Simulation summary

crystal; case; method; remark; IR intensity per cell with the field normal to the surface [km/mol]
α-cristobalite SiO₂(101) slab bearing 4.9 single silanols (≡Si-OH) per square nanometer of surface; "band of the O-H stretch of OH bonded to Hf (the highest in wavenumber of 3 such; one mode per cell) at the reacting site before the step Hf-O-H* + SiMe3(NMe2) → Hf-O-SiMe3* + HNMe2 (earlier: HfCl4 binds at O-H and loses Cl as HCl, then H2O replaces the grafted group's Cl with OH, releasing HCl (three times)), in-plane cell area of 1.6 nm²"; r2SCAN+rVV10; not checked against measurements; 100